Computed values

compound  symmetry  method  mean density of states in a window of roughly ±0.4 eV centred on E_F [states/eV per atom]
Cd2N  Pbcn  hybrid DFT (HSE06)  0.278